DFT results

[AM05] Pd2Ge2SeS [P21] (remark: doubtful: it includes the strain energy of another functional's geometry): energy of mixing ΔE_mix (reference states: PdGeS and PdGeSe, both in space group Pca21) = 9.375 meV/atom